DFT results

Calculations on the gas-phase ion-pair formation e⁻ + RuEt(CO)2 → RuEt(CO)⁻ + CO⁺ + e⁻ with B2GP-PLYP-D3(BJ)//ωB97X-D3(BJ) (remark: not checked against measurements; a ground state's spin is unsure) yield a 0 K thermochemical threshold energy of 14.70 eV.

Calculations on an In atom (neighbours O at 2.04, 2.09, 2.13, 2.19 and 2.37 Å; nearest metal In at 3.24 Å; 2.88 Å from the defect) at interstitial H (charge +1; as a hydroxyl; nearest metals In at 2.5 Å, In at 2.7 Å, In at 2.7 Å, In at 2.9 Å and In at 3.2 Å) in In-Ga-O in the amorphous phase (In:Ga at. ratio 3:1) with DFT (r2SCAN) (remark: such values missed their lab check, which had only other elements; a learned potential made the glass) yield a ¹¹⁵In NQCC (C_Q) of -104 MHz and a quadrupolar asymmetry parameter ηQ of 0.69.

With RPBE ΔSCF on r2SCAN+rVV10 geometries, we obtain for a C atom (bonded to 2 H, N and C; one of 2 alike) of gaseous bis(1-dimethylamino-2-propoxo)nickel (Ni(dmap)2) (isolated molecular species) (remark: its lab check passed, but lacked some of these elements) a C 1s ionization potential (IP, relative to vacuum, aligned to one experimental line) of 290.74 eV and a C 1s CLS relative to C coordinated to 4 H in an isolated CH4 molecule of -0.10 eV.

Calculations on the reaction cyclo[C(CHC)CHCHCHCH]* → CHCHCHC(CH)CHC* on Ru(0001) precovered with 3.9 O per nm² (slab area 1.02 × 10⁻¹⁴ cm² per cell) with r2SCAN+rVV10//rev-vdW-DF2 (remark: the same calculation in rev-vdW-DF2 missed its lab check on clean surfaces' barriers) yield a transition-state energy relative to that on the clean surface, both referenced to the gas phase of 0.99 eV.

With RPBE at r2SCAN's lattice, we obtain for the C(i)–O(i) complex in 4H-SiC (4H polytype, charge +1, Cs symmetry, local vibrational mode: the highest of 4, mainly a stretch of C-C) a mode frequency (harmonic) of 1418 cm-1.

With a collision-limit estimate on r2SCAN-D4//PBE0-D3(BJ), we obtain for the gas-phase reaction Ti(MeCp)(NMe2)3 → Ti(MeCp)(NMe2)2 + NMe2 (remark: not checked against measurements) a log10 of the upper limit to the high-pressure-limit rate constant (s⁻¹) at 200 °C of -9.7, a log10 of the upper limit to the high-pressure-limit rate constant (s⁻¹) at 300 °C of -4.5 and a log10 of the upper limit to the high-pressure-limit rate constant (s⁻¹) at 400 °C of -0.8.

Calculations on the reaction MoCl5 → MoCl4* + Cl* at a full inhibitor layer of butanethiol (bound by BuSH → C4H9S* + H*; 0.7 per nm²) on dehydrated surface of amorphous SiO2 bearing strained, exposed Si centers and 1.4 free OH groups per square nanometer (1.45 nm² of surface per supercell) with r2SCAN+rVV10 (remark: one patch of a glass that a learned potential made; the slab has a lower form) yield an atoms-in-molecules (AIM) charge of the reacting Si atom at the transition state of 3.25 e, an atoms-in-molecules (AIM) charge of the reacting O atom at the transition state of -1.50 e, an atoms-in-molecules (AIM) charge of the reacting Mo atom at the transition state of 2.13 e and an atoms-in-molecules (AIM) charge of the reacting Cl atom at the transition state of -0.63 e.

With optB88-vdW//r2SCAN+rVV10, we obtain for an inhibitor layer of tris(dimethylamino)(methyl)silane (bound by SiMe(NMe2)3 → SiC5H15N2* + C2H6N*) on bare (110) face of tungsten (1.48 nm² of surface per supercell) (remark: r2SCAN+rVV10 missed its lab check on layers' densities and losses) a saturation coverage, until sites run out or further molecules gain over 1.7 eV less than the first of 1.3 molecules per nm².

With r2SCAN-D4//ωB97X-D3(BJ), we obtain for the gas-phase dissociation NiCl(NH2) → NiCl + NH2 (remark: not checked against measurements) a bond dissociation energy at 0 K of 3.44 eV.

With transition-state theory on rev-vdW-DF2//r2SCAN+rVV10, we obtain for the reaction MoCl5 → MoCl4* + Cl* at a full inhibitor layer of acetic acid (bound by AcOH → C2H3O2* + H*; 3.2 per nm²) on bare C54-TiSi2(001) (1.57 nm² cell, gas at 10 Pa) (remark: not checked against measurements; an unconfirmed saddle; other bonds change too; the slab has a lower form; with estimated vibrations) a log10 of the rate constant of the reverse reaction in s⁻¹ at 400 °C of 0.0.

With PBE0-D3(BJ), we obtain for the gas-phase reaction TaCl3(OiPr)2 → TaCl3(OiPr) + OiPr a R(Ta-O_LG) in the reactant, LG = leaving group of 1.834 Å, a total WMBO to the leaving ligand of 1.14, an inverse compliance constant of the breaking bond of 446 N/m, a Bader fragment charge of the leaving ligand before dissociation of -0.49 e and a vertical electronic dissociation energy (unrelaxed fragments) of 505 kJ mol⁻¹.

Calculations on HfO2:(Ga,Nb) in the polar Pca2₁ phase, on 12.5% and 12.5% of cation sites respectively (cell and ions relaxed to zero stress, single Hf24Ga4Nb4O64 SQS cell, single-domain state, 1 along the long axis, 3 along P measured from the fluorite phase) with DFT (LDA) (remark: not checked against measurements; uncertain, as one strain is very soft; functionals disagree widely) yield a piezoelectric tensor component d33 of -2.1 pm/V.

Calculations on the reaction CF3CF2CHF2(g) + e⁻ → CHF2CFCF3(g) + F⁻(g) (parent molecule: 1,1,1,2,2,3,3-heptafluoropropane) with PBE0-D3(BJ)//ωB97X-D3(BJ) (remark: not checked against measurements) yield a 0 K thermochemical threshold energy of 1.56 eV.

Calculations on dissolved Ni in ZrB2 (P6/mmm) (rich limits set by the pure elements or spontaneous vacancies, ignoring other compounds) with DFT (r2SCAN) (remark: this method missed its lab check; may not be converged with the cell's size; this route is in doubt) yield an activation energy for Zr-vacancy-mediated diffusion at equilibrium under Zr-rich conditions, referenced to the most stable site of 13.72 eV and an equilibrium Ea for Zr-vacancy-assisted diffusion from the ground-state site, B-rich of 6.25 eV.

Calculations on gaseous GeMe3(NHMe)⁺ (doublet, cation of: trimethyl(methylamino)germane) with ωB97X-D3(BJ) yield a centre-to-ligand Ge–C distance of 1.931 Å, an internuclear separation R(Ge–N) of 1.995 Å, a smallest C–Ge–C bond angle of 115 degrees, a maximum C-Ge-C angle of 117 degrees, a smallest angle between Ge–C and Ge–N bonds at the same Ge atom of 101 degrees and a maximum C-Ge-N angle of 102 degrees.

Calculations on substitutional Hf on one Si site 4.6 Å below the Si-terminated NiSi2(111) surface with rev-vdW-DF2 (remark: this method missed its lab check on pure metals) yield a Hf-for-Si substitution energy vs. solid hafnium and silicon of 0.03 eV.

With ωB97M-V//r2SCAN+rVV10, we obtain for the etch reaction InF3(s) + HI(g) → InF2I(g) + HF(g) of bulk InF3 (R-3c) (remark: only r2SCAN+rVV10 has a lab check's verdict) an overall reaction energy, normalized per atom removed of 2.45 eV.

Calculations on an In atom (bonded to 6 O; 2.50 Å from the defect) at interstitial H (charge -1; as a hydroxyl; nearest metals Ga at 2.5 Å, In at 2.5 Å, Ga at 2.5 Å, Ga at 2.8 Å and In at 2.9 Å) in In-Ga-O in the amorphous phase (In:Ga at. ratio 1:5) with DFT (r2SCAN) (remark: not checked against measurements; a learned potential made the glass; metals trap two of the electrons, and in HSE06 such forms are almost never as stable as charge +1; without the cell's charged background, about 0.2 eV higher per unit of positive charge; with the core hole its sign may differ) yield an initial-state In 1s core-level binding energy shift relative to the In average in the defect-free film of 0.03 eV and an initial-state In 1s core-level binding energy shift relative to the same atom in the defect-free structure of -0.03 eV.

Calculations on Sn(La) in A-La2O3 (lowest-energy structure taken separately for each charge) with DFT (r2SCAN) (remark: not checked against measurements) yield a minimum principal component of the elastic dipole tensor, charge state -1, Fermi level at the valence band maximum (positive for expansion) of 0.1 eV, a P2 (principal elastic dipole components ordered P1 ≤ P2 ≤ P3, positive = expansive), q = -1, EF = E_VBM of 2.8 eV and a largest principal value of the elastic dipole tensor in charge state -1 with the Fermi level at the VBM (positive for lattice expansion) of 2.8 eV.

Calculations on wurtzite GaN with 4.17% B on the cation sublattice ((0001)-oriented film at 0% biaxial strain, single Ga46B2N48 special quasirandom structure) with DFT (LDA) (remark: not checked against measurements) yield a kt2 (electromechanical coupling) of 1.5 %.

Calculations on Ti on Ge's site in diamond-cubic Ge (Fd-3m) (neutral) with DFT-PBEsol (remark: from a small supercell, whose images affect the defect strongly; the host's gap nearly or wholly closes in this functional) yield an isotropic on-site force constant of Ti of 10.3 eV/Å².

Calculations on the D022 Al3Ti(112) / 2.4 O atoms per nm² / D022 Al3Ti(112) junction (layers listed bottom to top, parallel close-packed rows, the two electrodes aligned) with PBEsol + Landauer transport (remark: the same calculation in r2SCAN missed its lab check on sharp joins of pure metals; an idealized interface) yield a resistance-area product of 1.09 fΩ m², a ⟨R⟩, average electron reflection probability of 35.8 % and a Landauer conductance divided by cross-sectional area of 0.3291 ×10¹⁵ S/m².

Calculations on a surface Al atom (bonded to 5 O, and to N of the adsorbate; 1.8 Å below the adsorbate-free surface's top heavy atom) beside intact adsorbed Mo(NMe2)4 on amorphous Al2O3 with a surface OH density of 7.2 nm⁻² (adsorbed at a surface density of 0.90 × 10¹⁴ per cm²) with PBEsol ΔSCF on r2SCAN+rVV10 geometries (remark: its lab check passed, but had no case like this; one small patch, and a learned potential made the glass; the surface is metastable, as it has a lower form; at best metastable, as a reacted form is lower) yield an Al 2p3/2 binding energy shift relative to the substrate peak of 0.21 eV.

Calculations on the reaction In (second layer) + Ge (top layer) → In (top layer) + Ge (second layer) (direct exchange between the top two layers; the two bonded atoms swap places directly, with no adatom or vacancy to help) on clean (001) surface of germanium with 2×1 periodicity (slab model with a 2.56 nm² lateral cell) with transition-state theory on rev-vdW-DF2//r2SCAN+rVV10 (remark: not checked against measurements) yield a base-10 logarithm of the rate constant (s⁻¹) at 300 °C, with an intermediate as the initial state of 9.1, a base-10 logarithm of the rate constant (s⁻¹) at 400 °C, with an intermediate as the initial state of 9.7 and a base-10 logarithm of the rate constant (s⁻¹) at 500 °C, with an intermediate as the initial state of 10.2.

With rev-vdW-DF2, we obtain for atomic H adsorbed on Ru/Si-terminated CsCl-type RuSi(110) a net QTAIM charge on the adsorbate of -0.15 e, an adsorbate-induced work function change, one adsorbate per 0.97 nm² of 0.03 eV and a maximum harmonic vibrational wavenumber of the adsorbate of 1854 cm-1.

With r2SCAN + SOC + a Boltzmann size-effect model, we obtain for Ru2B3 (P63/mmc) (Fuchs–Sondheimer p = 0, no grain-boundary scattering, averaged over orientations) (remark: not checked against measurements; its bulk resistivity comes from a calculation that missed its lab check) a film resistivity ρ at t = 5 nm, T = 295 K of 20.9 micro-ohm cm, a film resistivity ρ at t = 10 nm, T = 295 K of 13.6 micro-ohm cm, a film resistivity ρ at t = 20 nm, T = 295 K of 9.69 micro-ohm cm and a film resistivity ρ at t = 50 nm, T = 295 K of 7.17 micro-ohm cm.

With DFT (r2SCAN), we obtain for a random zinc-blende Zn0.667Mg0.333Se alloy a cell length a of 5.761 Å, an average Mg-Se bond length of 2.557 Å and an average Se-Zn bond length of 2.465 Å.

With DFT (r2SCAN), we obtain for interstitial H (charge 0; with a neutral H atom or a hole on O) in In-Zn-O in the amorphous phase (In:Zn at. ratio 1:3) (remark: not checked against measurements; a learned potential made the glass; such forms are almost never the stable ones; some sites aren't minima in HSE06; most sites ionize in HSE06) a square root of the second central moment of the full In, Ga and H EPR hyperfine pattern (mean over 11 sites) of 15.1 mT, a σ of the entire EPR pattern (In, Ga and H hfs), min of 11 sites of 9.0 mT, a σ of the entire EPR pattern (In, Ga and H hfs), max of 11 sites of 20.0 mT and a spread in overall ESR rms width from combined In, Ga and H hfs (1σ over 11 sites) of 3.2 mT.

With scalar-relativistic Hartree-Fock, we obtain for the isolated neutral Kr–Rh diatomic system (energies in the center-of-mass system, classical scattering by the repulsive branch of the lowest state identified) (remark: not checked against measurements) a momentum-transfer cross section at 100 eV of 4.72 Å², a momentum-transfer cross section at 300 eV of 3.02 Å², a momentum-transfer cross section at 1000 eV of 1.67 Å² and a momentum-transfer cross section at 3000 eV of 0.869 Å².

Calculations on the reaction FeOBr2(g) + e⁻ → FeBr2(g) + O⁻(g) with CCSD(T)//ωB97X-D3(BJ) (remark: not checked against measurements; some of this molecule's thresholds have a large triples correction) yield a 0 K thermochemical threshold energy of 1.11 eV.

Calculations on the isolated neutral B–Hg diatomic system (zero of energy at infinitely separated atoms, lowest electronic state obtained) with scalar-relativistic ωB97M-V (remark: not checked against measurements) yield a two-body interaction energy at 0.2 Å separation of 6351.5 eV, a two-body interaction energy at 0.25 Å separation of 3927.2 eV, a two-body interaction energy at 0.3 Å separation of 2586.9 eV, a two-body interaction energy at 0.35 Å separation of 1759.0 eV, a two-body interaction energy at 0.4 Å separation of 1230.3 eV and a two-body interaction energy at 0.45 Å separation of 886.4 eV.

Calculations on Rh2CaGe2 (I4/mmm) (Fuchs–Sondheimer p = 0, no grain-boundary scattering, averaged over orientations) with RPBE + a Boltzmann size-effect model (remark: not checked against measurements; its bulk resistivity comes from a calculation that missed its lab check) yield a square-wire resistivity at 295 K and 5 nm linewidth of 54.0 micro-ohm cm, a square-wire resistivity at 295 K and 10 nm linewidth of 34.8 micro-ohm cm, a square-wire resistivity at 295 K and 20 nm linewidth of 24.9 micro-ohm cm and a square-wire resistivity at 295 K and 50 nm linewidth of 19.2 micro-ohm cm.